DFT-r2SCAN gives Zr5Sc4 (I4/mmm) a lattice parameter a of 9.697 Å and a c-axis lattice parameter of 4.561 Å.
PET-OMAD-S (machine-learned potential) gives PbSn3Zn2Ba3 (Cm) a ΔH_f of -0.52 eV per atom.
evGW0@r²SCAN gives AuN2Se (P-1) a computed E_g of 2.57 eV.
SG4 gives the (10-10) facet of Cu6Y2Ca (P6/mmm) (slab thickness = 12.5 Å) (remark: doubtful) a DOS within ~0.2 eV of E_F of 0.629 states/eV per atom.
DFT-r2SCAN predicts that a substitutional Te dopant (Te_Sn) in alpha-tin (Fd-3m) (on 1 of 32 sublattice sites) has an energy of substitution of 1.03 eV.
HISS predicts that Ag2FeLa5 (Pbam) has a DOS within ~0.4 eV of E_F of 0.881 states/eV per atom.
HISS gives Pt4Zr3Si4 (Immm) a volume of 16.0 Å3/atom.
DFT-PBEsol predicts that the neutral H interstitial (H_i) in AlIn5As3Sb3 (Pm) (24-atom simulation cell) has a computed ε(lowest unoccupied) − ε(highest occupied) of 0.000 eV.
DFT-HSE06 predicts that the (110) surface of Ca2CdAsBi (Cmc21) (8.6 Å film) has a surface energy σ of 0.74 J/m².
DFT-PBEsol gives the (100) facet of Cu5Ni (C2/m) (slab thickness = 15.0 Å) a DOS within ~0.2 eV of E_F of 0.461 states/eV per atom.
DFT-HSE06 gives Na2BSO4F3 (P-1) a computed maximum gap around the Fermi energy of 7.814 eV and a computed ε(lowest unoccupied) − ε(highest occupied) of 7.814 eV.
DFT-r2SCAN gives the (100) facet of In3Mg8 (C2/m) (slab thickness = 14.4 Å) a computed E_g of 0.00 eV.
DFT (LDA) gives AlZn3Zr4 (P4/mmm) (remark: doubtful: it includes the strain energy of another functional's geometry) a ΔH_f of -0.32 eV per atom.
DFT-r2SCAN gives the (110) surface of Rb2LiAlH6 (Fm-3m) (11.3 Å film) a conduction band minimum below the vacuum level of 1.71 eV.
DFT-r2SCAN predicts that the (001) facet of ZnRh2 (I4/mmm) (slab thickness = 10.9 Å) has a work function φ of 5.10 eV.
DFT-r2SCAN predicts that BiRh2Ba3O9 (P-3m1) has a lattice parameter a of 5.854 Å and a c-axis lattice parameter of 7.203 Å.
HISS predicts that Al2Ga3InAs6 (Pm) has a computed maximum gap around the Fermi energy of 1.692 eV and a computed ε(lowest unoccupied) − ε(highest occupied) of 1.692 eV.
DFT-PBEsol predicts that Al5Ga2GeSb8 (C2) (far configuration) (remark: doubtful) has a defect pairing energy (negative when pairing is favourable) of -0.041 eV.
DFT-r2SCAN predicts that the (110) facet of NiPd2CoFe4 (P4mm) (slab thickness = 9.4 Å) has a net magnetization of 1.92 μB per atom.
r²SCAN+rVV10 gives the (001) facet of Au2NiLa (Cmcm) (slab thickness = 11.2 Å) a surface energy σ of 1.50 J/m².
DFT-HSE06 gives the (11-20) facet of SnIn2Au2Pd3 (R3m) (slab thickness = 4.4 Å) (remark: doubtful) a DOS within ~0.2 eV of E_F of 0.451 states/eV per atom.
BEEF-vdW gives the (100) surface of InAl2P2As (I-4m2) (8.0 Å film) a computed minimum direct band gap of 1.828 eV.
DFT-r2SCAN gives Fe substituting for Al in PdAl2 (Fm-3m) (1 in 16) a DOS within ~0.4 eV of E_F of 0.422 states/eV per atom, a near-E_F spin polarization of -10.32 %, a total magnetic moment per cell of 3.122 Bohr magnetons and a highest spin magnetic moment among all atomic sites of 3.300 Bohr magnetons.
MVS predicts that the (100) facet of Al4Cr3 (I4/mmm) (slab thickness = 6.0 Å) (remark: doubtful: the cells may be in different spin or electronic states, so their differences needn't come from the stated change) has a work function φ of 4.08 eV.